Simulation summary

Within hybrid DFT (HSE06), a F_O-N_O pair in sapphire (Al₂O₃) is found to have a binding energy Eb (positive means attraction) for F_O[+] + N_O[2+] ⇌ (F_O-N_O)[3+] of -0.60 eV, a binding energy Eb (positive means attraction) for F_O[+] + N_O[+] ⇌ (F_O-N_O)[2+] of -0.15 eV, a binding energy Eb (positive means attraction) for F_O[+] + N_O[0] ⇌ (F_O-N_O)[+] of 0.15 eV, a binding energy Eb (positive means attraction) for F_O[+] + N_O[-] ⇌ (F_O-N_O)[0] of 0.73 eV and a binding energy Eb (positive means attraction) for F_O[-] + N_O[-] ⇌ (F_O-N_O)[2-] of -0.06 eV.
Within PBE0, a Si_Hf-Hᵢ pair in hafnon (HfO₄Si) (remark: some electrons of Si_Hf–H_i(-3) may be the host's own) is found to have a binding energy Eb (positive means attraction) for Si_Hf[2-] + Hᵢ[-] ⇌ (Si_Hf-Hᵢ)[3-] of -0.15 eV.
Within DFT (r2SCAN), In on Si's site next to Sb on Si's site in diamond cubic Si (Fd-3m) is found to have a binding energy Eb (positive means attraction) for In_Si[-] + Sb_Si[+] ⇌ (In_Si-Sb_Si)[0] of 0.59 eV.
A Ge_In-W_In pair in bixbyite In₂O₃ was studied in hybrid DFT (HSE06), where its binding energy Eb (positive means attraction) for Fermi level at the host's own trapped hole's level equals -0.72 eV, its binding energy Eb (positive means attraction) for Fermi energy at mid-gap equals -0.72 eV, its binding energy Eb (positive means attraction) for Fermi energy at the conduction band edge equals -0.47 eV and its binding energy Eb (positive means attraction) for neutral defects equals -0.47 eV.
A S_O-Hᵢ pair in alpha-quartz O₂Si was studied in PBE0, where its binding energy Eb (positive means attraction) for S_O[0] + Hᵢ[+] ⇌ (S_O-Hᵢ)[+] equals 0.37 eV and its binding energy Eb (positive means attraction) for S_O[0] + Hᵢ[-] ⇌ (S_O-Hᵢ)[-] equals 0.57 eV.
A Sr_Hf-Zr_Hf pair in baddeleyite-type HfO₂ was studied in hybrid DFT (HSE06) (remark: the host may rearrange around Sr_Hf–Zr_Hf(+2); the host may rearrange around Sr_Hf(+2)), where its binding energy Eb (positive means attraction) for Fermi level at the host's own trapped hole's level equals -0.42 eV.
A Nb_Ti-V_Ti pair in anatase O₂Ti (I4₁/amd, No. 141) was studied in DFT (r2SCAN), where its binding energy Eb (positive means attraction) for Nb_Ti[+] + V_Ti[4-] ⇌ (Nb_Ti-V_Ti)[3-] equals 0.55 eV.
An As_C-Mg_C pair in diamond (C) was studied in DFT (r2SCAN), where its binding energy Eb (positive means attraction) for As_C[+] + Mg_C[0] ⇌ (As_C-Mg_C)[+] equals 2.66 eV, its binding energy Eb (positive means attraction) for As_C[+] + Mg_C[-] ⇌ (As_C-Mg_C)[0] equals 2.46 eV and its binding energy Eb (positive means attraction) for As_C[+] + Mg_C[2-] ⇌ (As_C-Mg_C)[-] equals 2.16 eV.